We ran HSE06 on a defect pair of silicon replacing hafnium and the oxygen vacancy (SiHf–VO) in ferroelectric orthorhombic HfO2 (charge -1, spin 1/2, on the O site with 3 Hf at a mean 2.10 Å, about C1 symmetry, nucleus: Hf with 7 O at 2.07 to 2.26 Å, 3.15 Å from the atom with the most spin) (remark: the electron may be partly the host's own) and found that its Voronoi atomic spin population ρ is 0.047 electrons, its p contribution to the site's PAW-sphere spin magnetisation is 0.001 electrons and its integrated d spin density inside the atomic PAW sphere is 0.036 electrons.

We ran DD-PBE0 on HSE06 geometries on a defect pair of germanium replacing silicon and vanadium replacing silicon in 4H-SiC [P63mc] (4H polytype, charge 0, spin 1/2, on the hexagonal site of Si and the quasi-cubic site of Si, about Cs symmetry, nucleus: Si with 4 C at 1.86 to 1.89 Å, 3.09 Å from the atom with the most spin, mean of 2 alike) and found that its Voronoi atomic spin population ρ is 0.007 electrons.